Computed values

We ran r2SCAN+U on Sr₃CoTa₂O₉ [P3̄m1, trigonal] and found that its shortest Ta–O distance is 1.91 Å, its shortest Co–O distance is 2.06 Å and its shortest Sr–O distance is 2.82 Å.
When RbTl₃Np₂Se₆ [C2/m, monoclinic] is calculated with r2SCAN+rVV10, the shortest Np–Se distance is 2.65 Å, the shortest Tl–Se distance is 3.08 Å and the shortest Rb–Se distance is 3.28 Å.
We ran DFT (r2SCAN) on Pu₂C₂I [C2/c, monoclinic] and found that its closest C–C contact distance is 1.37 Å, its shortest Pu–C distance is 2.31 Å and its shortest Pu–I distance is 3.33 Å.
When Au₂InGa₂ [P6₃/mmc, hexagonal] is calculated with DFT (r2SCAN), the shortest Au–Ga distance is 2.62 Å and the shortest Au–In distance is 2.84 Å.
We ran DFT (r2SCAN) on Pt₆Cu₂In [P4₂/mnm, tetragonal] and found that its shortest Pt–Cu distance is 2.70 Å and its shortest Pt–In distance is 2.75 Å.
When C₅H₄N₂O₅Pb [P2₁/c, monoclinic] is calculated with r2SCAN+rVV10, the shortest Pb–O distance is 2.44 Å.
We ran r2SCAN+rVV10 on C₃₆H₂₆N₈ [P1̄, triclinic] and found that its shortest C–H distance is 1.08 Å, its shortest C–N distance is 1.32 Å and its closest C–C contact distance is 1.38 Å.
When GeHSe [Immm, orthorhombic] is calculated with r2SCAN+rVV10, the closest H–H contact distance is 0.75 Å and the shortest Ge–Se distance is 2.47 Å.
We ran r2SCAN+rVV10 on C₆H₉F₆NdO₉ [P1̄, triclinic] and found that its shortest H–O distance is 0.96 Å, its shortest H–C distance is 1.09 Å, its shortest C–O distance is 1.25 Å, its shortest C–F distance is 1.36 Å and its shortest Nd–O distance is 2.37 Å.
We ran DFT (r2SCAN) on ZnGa₃ON₃ [P1, triclinic] and found that its shortest Ga–N distance is 1.86 Å, its shortest Ga–O distance is 1.86 Å and its shortest Zn–N distance is 1.91 Å.
When LaNi₄In₆ [I4̄2m, tetragonal] is calculated with DFT (r2SCAN), the shortest Ni–In distance is 2.57 Å and the shortest La–Ni distance is 3.28 Å.
When Fr₂PtS₂ [Immm, orthorhombic] is calculated with r2SCAN+rVV10, the shortest Pt–S distance is 2.39 Å and the shortest Fr–S distance is 3.56 Å.
We ran DFT (r2SCAN) on Li2ScSbO [P4/mmm] and found that its shortest Li–O distance is 2.10 Å, its shortest Sc–O distance is 2.12 Å and its shortest Sc–Sb distance is 2.96 Å.
When La2RhAg [R-3m] is calculated with DFT (r2SCAN), the shortest La–Rh distance is 2.89 Å and the shortest La–Ag distance is 3.26 Å.
We ran DFT (r2SCAN) on Ba₂Au₅Zn₅ [Amm2, orthorhombic] and found that its shortest Au–Zn distance is 2.59 Å and its shortest Ba–Au distance is 3.36 Å.
When LiPtIn2 [Fm-3m] is calculated with DFT (r2SCAN), the shortest Li–In distance is 2.83 Å and the shortest Pt–In distance is 2.83 Å.
When ScMg₅In₂ [Amm2, orthorhombic] is calculated with DFT (r2SCAN), the shortest Sc–In distance is 3.04 Å, the closest Mg–Mg contact distance is 3.06 Å and the shortest Mg–In distance is 3.09 Å.
We ran DFT (r2SCAN) on TlAg₂PdF₈ [Cmmm, orthorhombic] and found that its shortest Pd–F distance is 1.95 Å, its shortest Tl–F distance is 2.11 Å and its shortest Ag–F distance is 2.35 Å.
We ran DFT (r2SCAN) on Mg₅Pd [Cmmm, orthorhombic] and found that its closest Mg–Mg contact distance is 2.86 Å and its shortest Mg–Pd distance is 2.86 Å.
We ran r2SCAN+rVV10 on Rb₃TaTe₄ [I4̄3m, cubic] and found that its shortest Ta–Te distance is 2.63 Å and its shortest Rb–Te distance is 3.57 Å.
When BaPd₄Pt [Cmmm, orthorhombic] is calculated with DFT (r2SCAN), the shortest Pd–Pt distance is 2.68 Å, the closest Pd–Pd contact distance is 2.72 Å and the shortest Ba–Pd distance is 3.19 Å.
We ran r2SCAN+rVV10 on C₅H₁₈B₉N [P1̄, triclinic] and found that its shortest C–H distance is 1.08 Å, its shortest H–B distance is 1.19 Å and its shortest C–N distance is 1.35 Å.
When KAm(SO₄)₂ [P1̄, triclinic] is calculated with DFT (r2SCAN), the shortest S–O distance is 1.46 Å, the shortest Am–O distance is 2.41 Å and the shortest K–O distance is 2.68 Å.
When VF₄ [I4/mmm, tetragonal] is calculated with r2SCAN+U+rVV10, the shortest V–F distance is 1.73 Å.